Calculated properties

Formula  Symmetry  Case  Functional  Remark  Result  experimental value
Ti2AlCu  P4/mmm  -  EAM (force field)  doubtful: it relaxed to a cell whose proportions differ from the given one's by over 8%  minimum optical phonon frequency ω_min at the Γ point (imaginary modes negative) 152.6 cm-1  -
ZrSi3C4  Amm2  -  HSE06 hybrid DFT  -  theoretical direct gap Eg,dir 2.511 eV  -
K3Zn2F7  I4/mmm  (100)-plane biaxial strain: +0.8%  r2SCAN meta-GGA  without LO-TO splitting  top zone-centre optical mode 437 cm-1  -
rutile-type iridium dioxide  -  +1% axial strain in the [100] direction  r2SCAN meta-GGA  without LO-TO splitting  top zone-centre optical mode 752 cm-1  unstrained IrO2 (rutile, P42/mnm): highest zone-centre phonon = 752 cm⁻¹ (A1g, highest of Raman-active modes only, Raman scattering)
indium monosulfide  Pnnm  +1.6% biaxial (001) strain at constant perpendicular cell length  r2SCAN meta-GGA  -  mean nearest-neighbor separation 2.543 Å; minimum first-shell coordination distance d_min of S 2.543 Å; d_max from S to its first coordination shell 2.558 Å  -
beryllium telluride  P42/mnm  -  DFT-LDA  doubtful: it includes the strain energy of another functional's geometry  relative energy vs. the wurtzite polymorph 71.11 meV atom⁻¹  -
HfSnSe2Te2  P3m1  -  optB88-vdW  without LO-TO splitting  top zone-centre optical mode 206 cm-1  -
caesium dichloroiodide  P63/mmc  -  r2SCAN meta-GGA  -  mean high-frequency relative permittivity 2.349; long-wavelength index of refraction (isotropic average) 1.533; Δn (ne − no) 0.365  CsICl2 (R-3m): refractive index = 1.637 (at 589 nm, in the basal plane)
LaGaAsF  P4/nmm  -  r²SCAN+SOC  doubtful: it includes the strain energy of another functional's geometry  formation enthalpy -1.90 eV atom⁻¹  -
KCuCl2  I-42d  -  DFT (PBEsol)  -  mean atomic volume 23.3 Å^3/atom  -
SrMgAg2In2  P-3m1  shear strain of +4.5% between the [1-100] and [0001] directions  r2SCAN meta-GGA  without LO-TO splitting  top zone-centre optical mode 195 cm-1  -
Al3P2As  P3m1  -  PBEsol+D3(BJ)  -  hole eff. mass (directional harmonic avg.) 0.308 m_e  -
SrAu3Ag2  P6/mmm  -  OFR2  -  formation enthalpy -0.36 eV atom⁻¹  -
tin ditelluride  R-3m  -  r²SCAN+D3(BJ)  -  minimum optical phonon frequency ω_min at the Γ point (imaginary modes negative) 21.13 cm-1  -
BeOsSi  I4mm  -  r2SCAN meta-GGA  -  mean atomic volume 11.3 Å^3/atom  -
Ge2Si  Fm-3m  -  r²SCAN+rVV10  -  electronic DOS in a window of about ±0.2 eV centered on the Fermi energy 0.462 states/eV per atom; average Fermi velocity 12.77 10⁵ m/s  -
SrCaO2  P4/mmm  under 4 GPa  rigid-ion Morse (force field)  -  mean atomic volume 14.7 Å^3/atom  -
SrCa3O4  Pm-3m  (001)-plane biaxial strain: +1%  DFT (PBEsol)  without LO-TO splitting  top zone-centre optical mode 406 cm-1  -
RbK2LaBr6  R3  (0001)-plane biaxial strain: -1%  r2SCAN meta-GGA  -  mean atomic volume 41.5 Å^3/atom  -
Ta2WCu  Fm-3m  -  r2SCAN meta-GGA  -  mean atomic volume 16.1 Å^3/atom  -
Na2Ag2Cl3Br  P4/mmm  -  WC  doubtful: it includes the strain energy of another functional's geometry  E_mix (ref. Na4Cl3Br and Ag4Cl3Br, both Pm-3m) 7.778 meV atom⁻¹  -
BaPdO3  R-3  -  HSE06 hybrid DFT  -  theoretical electronic band gap 2.42 eV  -
AlGa3Te6  P1  -  PBEsol+D3(BJ)  -  theoretical electronic band gap 0.52 eV  -
Al4Ga2Sb5As  R3  -  DFT (PBEsol)  -  single-crystal elastic constant C33 117.7 GPa; single-crystal elastic constant C44 24.54 GPa; largest normal-mode wavenumber at the simulation cell's Brillouin-zone center 323.4 cm-1; E_mix (ref. Al2GaSb3 and Al2GaAs3, both R3) 1.659 meV atom⁻¹; νH 0.268; empirical-model Hv 4.635 GPa  -